DFT results

With r2SCAN + transition-state theory with r2SCAN vibrations, we obtain for orthorhombic AlHf in Cmcm (ideal stoichiometry) (remark: this method missed its lab check on diffusion in compounds; a lower path may exist) a -d ln D/d(1/k$_{BT}$) at 300 °C, D being the net-transport (not tracer) diffusivity of Al along a of 3.59 eV, a log10 of the mass-transport (non-tracer) diffusion coefficient of Al along the a axis in cm²/s at 100 °C of -49.1, a log10 of the mass-transport (non-tracer) diffusion coefficient of Al along the a axis in cm²/s at 300 °C of -32.1, a log10 of the mass-transport (non-tracer) diffusion coefficient of Al along the a axis in cm²/s at 400 °C of -27.4, an Arrhenius prefactor of the a-axis net-transport (non-tracer) diffusivity of Al of 0.3 cm²/s and an a-axis diffusion activation volume of Al for net transport, not tracer diffusion of 0.16 atomic volumes.
With PBEsol + transition-state theory with r2SCAN vibrations, we obtain for Cu3Al in Pmmn (0.2 at.% excess Cu, with the a axis shorter than b) (remark: the same calculation in r2SCAN missed its lab check on diffusion in compounds; leaves out a mechanism that could be faster; a lower path may exist) an activation energy for net-transport (non-tracer) diffusion of Al along the c axis at 300 °C of 2.59 eV, a log10 of the mass-transport (non-tracer) diffusion coefficient of Al along the c axis in cm²/s at 100 °C of -33.3, a log10 of the mass-transport (non-tracer) diffusion coefficient of Al along the c axis in cm²/s at 300 °C of -22.7 and a log10 of the mass-transport (non-tracer) diffusion coefficient of Al along the c axis in cm²/s at 400 °C of -19.2.
With PBEsol + transition-state theory with r2SCAN vibrations, we obtain for orthorhombic Al$_3$Ni$_5$ in Cmmm (0.2 atomic percent excess nickel, in the setting with a shorter than b) (remark: the same calculation in r2SCAN missed its lab check on diffusion in compounds; a lower path may exist; a lower form of the defect may exist) a -d ln D/d(1/k$_{BT}$) at 300 °C, D being the net-transport (not tracer) diffusivity of Al along a of 3.41 eV, a log10 of the mass-transport (non-tracer) diffusion coefficient of Al along the a axis in cm²/s at 100 °C of -48.2, a log10 of the mass-transport (non-tracer) diffusion coefficient of Al along the a axis in cm²/s at 300 °C of -32.3 and a log10 of the mass-transport (non-tracer) diffusion coefficient of Al along the a axis in cm²/s at 400 °C of -27.8.
With RPBE + transition-state theory with r2SCAN vibrations, we obtain for monoclinic AlAu in P2$_1$/m (no deviation from stoichiometry, 92° between the a and c axes) (remark: the same calculation in r2SCAN missed its lab check on diffusion in compounds; a lower path may exist) a Arrhenius activation energy at 300 °C of the net-transport (not tracer) diffusivity of Al (across (100)) of 1.49 eV, a log10 of the net-transport (not tracer) diffusivity of Al in cm²/s at 100 °C (across (100)) of -20.5, a log10 of the net-transport (not tracer) diffusivity of Al in cm²/s at 300 °C (across (100)) of -13.5 and a log10 of the net-transport (not tracer) diffusivity of Al in cm²/s at 400 °C (across (100)) of -11.6.